Computed values

(110)-oriented rutile TiO2 with a bare surface, reaction Ti(acnac)2* + Hacnac(g) → Ti(acnac)3* + H* (on O) (acnac = 4-iminopent-2-en-2-olate) at a top Ti atom (originally bonded to 5 O), 1.15 nm^2 surface supercell
functional: HSE06-D3(BJ)//r2SCAN+rVV10
remark: not checked against measurements; a state may be metastable; crowded by its periodic images; sensitive to the slab's thickness
reaction energy of the ligand uptake step: -0.67 eV

(001) SnF4 surface, reaction SnI2* + F* + SiI4(g) → SnI3* + SiFI3(g) at a top Sn atom (originally bonded to 6 F), 1.65 nm^2 surface supercell
functional: rev-vdW-DF2//r2SCAN+rVV10
remark: not checked against measurements; a state may be metastable
reaction energy of the ligand uptake step: -0.75 eV

(111) BaF2 surface, reaction Ba(HCOO)* + F* + HCOOH(g) → Ba(HCOO)2* + HF(g) at a top Ba atom (originally bonded to 7 F), 1.48 nm^2 surface supercell
functional: ωB97M-V//r2SCAN+rVV10
remark: not checked against measurements
reaction energy of the ligand uptake step: 0.11 eV

(10-14) MgCl2 surface, reaction Mg* + dmpe(g) → Mg(dmpe)* (dmpe = 1,2-bis(dimethylphosphino)ethane) at a top Mg atom (originally bonded to 5 Cl), 1.56 nm^2 surface supercell
functional: rev-vdW-DF2//r2SCAN+rVV10
remark: not checked against measurements
reaction energy of the ligand uptake step: -1.68 eV

surface-fluorinated monoclinic HfO2(-111) (F coverage: 18.3 atoms/nm²), reaction Hf(C2H5)3* + F* + Zn(C2H5)2(g) → Hf(C2H5)4* + ZnF(C2H5)(g) at a top Hf atom (originally bonded to 6 F; already out on the surface, 6.3 Å from its lattice site), reconstructed surface, 1.31 nm² cell
functional: ωB97M-V//r2SCAN+rVV10
remark: not checked against measurements; includes a rearrangement of the surface; the surface has many rebuilt forms, and lower ones may exist; the surface is metastable, as it has a lower form
reaction energy of the ligand uptake step: 2.07 eV

sixfold-coordinated site on ScF3(100), reaction Sc(OCH3)2* + F* + Si(CH3)3(OCH3)(g) → Sc(OCH3)3* + SiF(CH3)3(g) at a top Sc atom (originally bonded to 6 F), 1.62 nm^2 surface supercell
functional: RPBE//r2SCAN+rVV10
remark: not checked against measurements
reaction energy of the ligand uptake step: 0.27 eV

(11-20)-oriented α-AlF3, reaction AlI2* + F* + HI(g) → AlI3* + HF(g) at a top Al atom (originally bonded to 5 F), 1.39 nm^2 surface supercell
functional: HSE06-D3(BJ)//r2SCAN+rVV10
remark: not checked against measurements; a state may be metastable
reaction energy of the ligand uptake step: 1.00 eV

(10-10) LaCl3 surface, reaction La* + Cl* + CH3OH(g) → La(OCH3)* + HCl(g) at a top La atom (originally bonded to 8 Cl), 1.96 nm^2 surface supercell
functional: r2SCAN+rVV10
remark: not checked against measurements
reaction energy of the ligand uptake step: 0.50 eV